Computed values

We ran r²SCAN on Al at infinite dilution in CrNiP in Pnma, orthorhombic (remark: it replaces P) and found that its E_sol at the solubility limit is 1.15 eV and its volume change is 2.3 Å³ per solute atom. When a substitutional O impurity at the N site (ON) in ScWN₃ in P2₁/m, monoclinic (Wyckoff 2e, x = 0.21, y = 0.25, z = 0.61, equilibrated with the competing phases the compound would decompose into) is calculated with r²SCAN with HSE06 band edges, the formation energy in the +1 charge state with the Fermi level at the valence band maximum is -1.34 eV, the formation energy in the 0 charge state with the Fermi level at the valence band maximum is 0.83 eV and the formation energy in the -1 charge state with the Fermi level at the valence band maximum is 4.17 eV.